CoSnPb (space group Ima2, no. 46) by WC (remark: doubtful: it includes the strain energy of another functional's geometry) => energy of mixing from CoSn2 and CoPb2 in the I4/mcm structure 22.73 meV/atom